Simulation summary

| Formula | Space group | Functional | Remark | Energy relative to the composition-weighted average of Cu2HgPbTe4 and Li2HgPbTe4 in their I-42m forms [meV atom⁻¹] |
|---|---|---|---|---|
| LiCuHgPbTe4 | I-4 | optB86b-vdW | doubtful: it includes the strain energy of another functional's geometry | -1.592 |